First-principles data

tetragonal Al2LaLuO6 (P4/nbm), at the lattice parameters of LaBiAl2O6 / DFT-PBEsol / electron effective mass: 0.68 m_e
ScInGa2O6 (R3) / DFT-PBE / electron effective mass: 0.29 m_e
rhombohedral Li2Se6TaV (R3) / DFT-PBEsol (remark: doubtful: the gap is so narrow that the bands may be inverted) / electron effective mass: 0.55 m_e
HfZrO4 (P21), +1.6% biaxial strain in the (100) plane / DFT-PBE / electron effective mass: 1.35 m_e
B4N3As (P-6m2) / r2SCAN+D3(BJ) (remark: doubtful: the gap is so narrow that the bands may be inverted) / electron effective mass: 0.04 m_e
monoclinic Hf2In2O7 (C2/m), at 5 GPa / DFT-PBE / electron effective mass: 0.46 m_e
AlTaO4 (I41md), +3% biaxial strain in the (001) plane / DFT-PBE / electron effective mass: 1.08 m_e
cubic ordered Sc0.75Al0.25N (P-43m), +1.5% axial strain in the [110] direction / DFT-PBEsol / electron effective mass: 0.49 m_e
trigonal Ge2Sc2Te5 (P-3m1), +1% axial strain in the [11-20] direction / rev-vdW-DF2 (remark: doubtful) / electron effective mass: 0.46 m_e
monoclinic Al2As3Ga4P3 (Cm), +2% axial strain in the [010] direction / DFT-PBE / electron effective mass: 0.09 m_e
orthorhombic ordered Ga0.75Al0.25P (Amm2), at 3 GPa / DFT-PBEsol (remark: doubtful) / electron effective mass: 0.41 m_e
monoclinic AsCd2O7V (C2/m), C2/m-type order, 100% pairs of dissimilar atoms / PBEsol+U / electron effective mass: 0.87 m_e